| compound | case | method | remark | log10 of the uptake rate on oxidised Mo over that on SiO2 (150 °C) | log10 of the uptake rate on oxidised Mo over that on SiO2 (250 °C) | log10 of the uptake rate on oxidised Mo over that on SiO2 (350 °C) |
|---|---|---|---|---|---|---|
| amorphous MoO3 surface (4.1 OH nm⁻²) representing the native oxide on Mo relative to the amorphous SiO2 surface (4.1 OH nm⁻²) | initial uptake of HfCl4 after the inhibitor 3-hexyne (100 Pa; a layer with a one-molecule gap in each cell wherever it stays), precursor at 10 Pa | transition-state theory on r2SCAN+rVV10 (no better than guessing on published processes) | this method missed its lab check on sticking probabilities; first steps on ideal surfaces, not a film's selectivity; one patch of a glass that a learned potential made; the slab has a lower form; this approach missed its lab check on selectivity; uptake on oxidised Mo is rough | 0.0 | -1.1 | -1.1 |